Calculated properties

Q: What does rev-vdW-DF2 give for the reaction Ru(C2H5)Cp(CO)* → Ru(C2H5)(Cp)* + CO* on Ru(10-15) (remark: this method missed its lab check; an adsorbate's ring lies on the surface, and has nearly left its metal)?
A: The intrinsic activation energy of the surface step, from the adsorbed reactant is 0.10 eV.

Task: estimate the PBEsol result for a supported cluster of 5 niobium atoms on bare β-Mo2N(001) (lowest-energy structure found, unreacted with the surface) (remark: the same calculation in r2SCAN+rVV10 missed its lab check; the program warned about an electronic state).
Answer: average binding energy per atom of the supported cluster, free-atom reference (positive = bound) 6.82 eV

Task: estimate the PBEsol on HSE06 geometries result for the Si-vacancy pair (Si(Ga)–Va(Ga)) in cubic gallium monoarsenide (charge -1, spin 1/2, about C1 symmetry, nucleus: As with 4 Ga at 2.45 to 2.47 Å, 4.09 Å from the atom with the most spin).
Answer: ⁷⁵As NQCC 9.18 MHz and spin density integrated over the atom's Voronoi cell 0.031 electrons

Task: estimate the ωB97M-V/SMD//B3LYP-D4 with no outer waters and a literature proton hydration energy result for the aqueous equilibrium [As(C2H3O2)(OH)2] ⇌ [AsO(C2H3O2)(OH)]⁻ + H⁺ (ligand, in any protonation state: acetate) (remark: this method missed its lab check; the method's mean absolute error on like measurements is 4.1 log units).
Answer: negative base-10 logarithm of the acid dissociation constant at 25 °C 10.1 and standard Gibbs energy of reaction (Δ_rG°) at 25 °C 57.7 kJ/mol

Q: What does r2SCAN give for the 10 O atoms (those within 4 Å of the defect) at an O vacancy (charge +2; the missing O was bonded to 3 In; nearest metals In at 2.1 Å, In at 2.2 Å, In at 2.4 Å, Ga at 3.2 Å and In at 3.3 Å) in amorphous InGaZnO4 (remark: not checked against measurements; a learned potential made the glass; without the cell's charged background, about 0.2 eV higher per unit of positive charge)?
A: The mean initial-state O 1s core-level shift (CLS) in binding energy vs. the same atoms without the defect is 0.40 eV.

Task: estimate the LAK on r²SCAN geometries result for a Zn atom (bonded to 4 O; 2.79 Å from the defect) at an O vacancy (charge 0; the missing O was bonded to 3 In and 1 Zn; nearest metals In at 1.9 Å, Zn at 2.3 Å, In at 2.4 Å, In at 2.5 Å and Zn at 2.8 Å) in non-crystalline In–Ga–Zn oxide with [In]:[Ga]:[Zn] = 2:1:3 (remark: such values missed their lab check; a learned potential made the glass; it may ionize in a larger cell).
Answer: nuclear quadrupole coupling constant C_Q of ⁶⁷Zn 21.5 MHz

Q: What does ωB97M-V//ωB97X-D3(BJ) give for the gas-phase dissociative electron attachment e⁻ + Pt(OH)(hfac) → Pt(hfac) + OH⁻ (hfac: hexafluoroacetylacetonato) (remark: not checked against measurements)?
A: The thermochemical onset at 0 K is 1.67 eV.

Task: estimate the HSE06-D3(BJ)//r²SCAN+rVV10 result for the reaction Mn(THF)2* + 2 Cl* → Mn vacancy + MnCl2(THF)2(g) at a top Mn atom (originally bonded to 5 Cl) on MnCl2(10-14) surface (simulation cell with a 1.58 nm² cross-section parallel to the surface) (remark: not checked against measurements; a state may be metastable).
Answer: energy to desorb the etch product 2.62 eV

Q: What does r²SCAN ΔSCF on HSE06 geometries give for an O atom (bonded to 1 Si at 1.63 Å, 1 Zr at 2.05 Å and 1 Hf at 2.77 Å; 4.1 Å from the defect's centre; at the interface) at an O vacancy with added 2 H (charge 0; 0.3 Å into the amorphous SiO2 from the interface) in a stack of (100)-oriented orthorhombic Hf0.5Zr0.5O2 on amorphous SiO2 (remark: atoms' shifts narrowly missed their lab check; one small model of the interface; the alloy is an ordered stand-in; atoms move off their sites)?
A: The ΔBE O 1s vs. the mean reference line in pristine orthorhombic Hf0.5Zr0.5O2 is 0.40 eV.

Q: What does DD-r²SCAN give for a vacant O site (Va(O)) in alpha-tin(II) oxide (N↑ − N↓ equivalent to 1 μB at q = +1 and 0 μB at q = 0) (remark: one charge is never the lowest (negative U))?
A: The (+/0) donor level above the valence band is 0.35 eV and the (+/0) donor level below the conduction band is 0.71 eV.

Task: estimate the PBEsol on HSE06 geometries result for Ta at an interstitial site (Ta(i)) in corundum (aluminum(III) oxide) (charge 0, spin 1/2, about C1 symmetry, nucleus: O with 4 Al at 1.85 to 2.09 Å, 3.16 Å from the atom with the most spin).
Answer: ¹⁷O A_iso -25.1 MHz, uniaxial hyperfine constant b of the oxygen-17 nucleus (A∥ = a + 2b) -2.34 MHz, electric quadrupole interaction constant eQV_zz/h of O-17 2.49 MHz and spin density integrated over the atom's Voronoi cell 0.031 electrons

Q: What does HSE06-D3(BJ) on r²SCAN+rVV10 geometries give for GaSe-type AlS in a parallel bilayer, interlayer slip from the AbbA BccB to the AbbA CaaC stacking (registry given bottom first, anions in caps) (remark: not checked against measurements)?
A: The change in the electrostatic potential rise from the vacuum below to the vacuum above is -22.9 mV and the half the magnitude of the change in 2D out-of-plane polarization on switching is 0.101 pC/m.

Q: What does LC-ωPBE-D3(BJ)/SMD//B3LYP-D4 give for H3PO4-assisted hydrolysis of the Si–N bond in the silicon nitride cluster model SiF3-NHSi(OH)3 in aqueous solution (associative pathway, second alternative to the lowest one located, 3 additional explicit waters, etchant concentration 1 mol/L) (remark: this method missed its lab check; ωB97M-V's Si-N barriers are far below those from measured etch rates)?
A: The largest free energy barrier at 25 °C measured from the reactants or any preceding minimum is 67.2 kJ/mol.

Q: What does binary-encounter-Bethe (BEB) theory on G0W0 levels//ωB97X-D3(BJ) give for gaseous TaCl3I (name: trichloroiodotantalum) (remark: not checked against measurements)?
A: The total cross section for ionization by electron impact at 50 eV is 19.8 Å², the total cross section for ionization by electron impact at 70 eV is 20.2 Å², the total cross section for ionization by electron impact at 100 eV is 19.0 Å², the total cross section for ionization by electron impact at 200 eV is 14.4 Å², the total cross section for ionization by electron impact at 500 eV is 8.16 Å² and the total cross section for ionization by electron impact at 1000 eV is 4.87 Å².

Q: What does ωB97X-D3(BJ) give for an intermediate of the gas-phase ligand exchange Cu(acac)2 + SiCl4 → Cu(acac)Cl + SiCl3OC(CH3)(CHC(CH3)(O)) (doublet, with both the old and the new bonds; acac: acetylacetonate)?
A: The Si-O internuclear distance for the bond formed in going from reactants to products is 1.69 Å and the Mayer bond order (MBO) of the Si–O bond created during the reaction is 0.97.

Task: estimate the r²SCAN ΔSCF on HSE06 geometries result for a Ga atom (bonded to 2 N at 1.97 to 2.00 Å, 1 O at 2.19 Å and 1 Al at 2.52 Å; 2.1 Å from the defect's centre; 0.6 Å into the GaN from the interface at the Ga face (0001) of GaN) at an N vacancy (charge +1; 1.5 Å into the GaN from the interface at the Ga face (0001) of GaN) in a stack of Al2O3 on GaN(0001) (remark: atoms' shifts narrowly missed their lab check; one small model of the interface; the glass has partly ordered; includes a wider rearrangement of the stack; atoms move off their sites).
Answer: E_B(Ga 2p, with defect) − E_B(Ga 2p, same atom without defect) 0.17 eV

Q: What does ωB97X-D3(BJ) give for the product adduct in the gas-phase ligand-exchange reaction of PtHF5 with AlH3 to give PtH2F4 and AlH2F (triplet electronic state)?
A: The Al-F internuclear distance for the bond formed in going from reactants to products is 1.75 Å and the Mayer bond order (MBO) of the Al–F bond created during the reaction is 0.77.

Q: What does PBEsol ΔSCF on r²SCAN geometries give for Re replacing Ga (Re(Ga)) in wurtzite gallium mononitride (charge 0, atom: Ga with 4 N at 1.95 to 1.99 Å, 5.0 Å from the defect) (remark: such values missed their lab check, which had only other elements; less sure, as charge may have moved towards the hole)?
A: The E_B(Ga 2p) − E_B(Ga 2p, perfect crystal) is 0.11 eV.

Q: What does r²SCAN+rVV10 give for wurtzite AlN with Mg on 16.7% of the cation sites and Sn on 16.7% of the cation sites (stress-free, one quasi-random Al32Mg8Sn8N48 cell, lowest unconstrained path found for polarization reversal in 48 formula units)?
A: The volume per cation site at the transition state is 23.18 Å3, the c/a ratio at the saddle point is 1.604 and the computed energy gap (at the transition state) is 1.86 eV.

Task: estimate the HSE06 result for Ti replacing Zr (Ti(Zr)) in monoclinic zirconium(IV) oxide (N↑ − N↓ equivalent to 1 μB at q = +1 and 0 μB at q = 0) (remark: the same atoms are lower as another defect; the host also self-traps holes; such energies were too low in their lab check).
Answer: E_opt (vertical), hole photoionization to the valence band from charge +1 1.75 eV

Q: What does harmonic transition-state theory on rev-vdW-DF2 give for the reaction Hf(cyclo[C(CH2)CHCHCHCH])(CH3O)(MeCp)(CH3)* → Hf(CH3O)(MeCp)(CH3)* + cyclo[C(CH2)CHCHCHCH]* on Si-terminated HfSi(210) (axes b < c < a) (remark: this method missed its lab check on barriers)?
A: The log10 of the backward rate constant in site⁻¹ s⁻¹ at 300 °C and unit coverages is -0.2.

Task: estimate the RPBE result for Ru at the Σ3(112)[1-10] symmetric tilt GB in fcc Rh (solute coverage of 1.41 nm⁻²) (remark: the same calculation in r2SCAN missed its lab check; the solute's site lies off the boundary plane).
Answer: strongest-binding-site segregation energy, relative to the most stable site in bulk Rh (negative if bound) -0.02 eV

Task: estimate the r²SCAN+rVV10 result for one CH4 molecule on free-standing monolayer h-BN with a 16-atom hole (four rings, fused as in pyrene) whose 10 rim atoms each carry one H (the relaxed defect's two sides differ, and one is called the upper, in its physisorption well on the way in from above).
Answer: height of its centre of mass above the sheet's mid-plane -0.79 Å, in-plane separation between the molecular center of mass (COM) and the center of the defect 0.85 Å, Bader charge q of the molecule 0.00 e, r_min between molecular H and sheet H 2.42 Å, minimum C(molecule)–H(membrane) separation 2.93 Å and longest C-H bond length in the molecule 1.092 Å

Task: estimate the r2SCAN result for Ca on Ga's site with added H near the interface of Si3N4 on the polar faces of GaN (d = 3.0 Å into GaN, interface 1: Ga-polar GaN(0001)/Si3N4) (remark: one site in one model; its depth differs with its charge; not checked against measurements).
Answer: energy gain upon attaching an isolated hydrogen atom with the electron chemical potential at the VBM of GaN 4.76 eV, hydrogen binding energy referenced to the isolated atom (Fermi energy at the center of the GaN bandgap, positive if favorable) 3.58 eV and binding energy relative to an isolated H atom with the Fermi level at the conduction band minimum of GaN (positive = bound) 2.40 eV

Task: estimate the PBEsol on r²SCAN geometries result for Si migration by the vacancy mechanism in NbC (Fm-3m) (on Nb's site, paired with a vacancy of Nb) (remark: not checked against measurements; the ideal crystal is unstable in this method; activation energies built on it missed their lab check).
Answer: E_m (3D) 3.89 eV and peak energy of the highest impurity–vacancy exchange step, measured from the most strongly bound impurity–vacancy pair 1.52 eV

Q: What does rev-vdW-DF2 give for a 6-atom Re cluster on β-Si3N4(10-10) with 4.5 NH2 and 4.5 NH per nm² (lowest form found, unreacted with the surface) (remark: the same calculation in r2SCAN+rVV10 missed its lab check; may include a change of the surface itself)?
A: The −E_form per atom of the adsorbed cluster, relative to isolated adatoms (positive = stable) is 4.64 eV, the energy per metal atom referenced to the bulk phase of the metal is 2.86 eV and the average binding energy per atom of the supported cluster, free-atom reference (positive = bound) is 5.23 eV.

Q: What does harmonic transition-state theory on RPBE//rev-vdW-DF2 give for MoO2Br2(ads) → MoO2Br(ads) + Br(ads) on Mo(321) at a B precoverage of 16.2 nm⁻² (1.11 nm² of surface per periodic cell) (remark: the search may have missed a lower arrangement of the layer; may be too fast, as any rise to the separated fragments isn't counted)?
A: The reactive sticking coefficient at 300 °C (log10) is 0.0.

Task: estimate the r²SCAN+rVV10 result for the reaction Ni* + CH3COOH(g) → Ni(CH3COO)(g) + 0.5 H2(g) at the added Ni atom (originally bonded to 3 Ni) on Ni(111) (one adatom) (simulation cell with a 1.30 nm² cross-section parallel to the surface) (remark: not checked against measurements).
Answer: energy of the overall reaction per atom removed 2.02 eV

Task: estimate the LC-ωPBE-D3(BJ)/SMD//B3LYP-D4 result for the aqueous cleavage of the Si-O bond of SiH2(OSiH3)-OSiH3 (a cluster model of hydrogen silsesquioxane) by F⁻ (3 further explicit waters, etchant at 1 mol/L, associative path) (remark: this method missed its lab check).
Answer: ΔG_RC relative to isolated reactants (T = 25 °C) 31.7 kJ/mol, G_rel of the intermediate (adduct, 25 °C, separated reactants as reference) 30.1 kJ/mol and ΔG of the product complex vs. separated reactants (25 °C) 39.9 kJ/mol

Q: What does HSE06 on r²SCAN+rVV10 geometries give for the antipolar Pbca phase of HfO2 with Ca and W substituted on 6.25% and 6.25% of the cation sites, respectively (no applied stress, one SQS realization with cell contents Hf28Ca2W2O64) (remark: not checked against measurements)?
A: The energy above the polar orthorhombic phase (Pca2_1) is -10.2 meV per formula unit.

Q: What does r²SCAN+rVV10 give for the reaction Si-O + H2 → Si-H + H-O of one molecule with one Si-O bond in MgSiO3 in non-crystalline form (saddle point for a typical Si–O bond (1.73 Å), Si coordinated by 4 O, leaving O coordinated by 2 Si and 1 Mg, angles to the bond 94° and 158°) (remark: a learned potential made the glass; other bonds change too; a higher saddle may lie on the way)?
A: The q_Bader(attacked Si) is 3.14 e, the leaving O Bader charge is -1.55 e, the atoms-in-molecules (AIM) net charge of the molecule's attacking hydrogen is -0.37 e and the Bader effective charge of the H atom that undergoes transfer is 0.28 e.

Q: What does PBE0-D3(BJ)//ωB97X-D3(BJ) give for the gas-phase ion-pair formation e⁻ + TePhCl → TePh⁺ + Cl⁻ + e⁻ (remark: not checked against measurements)?
A: The thermochemical onset at 0 K is 6.92 eV.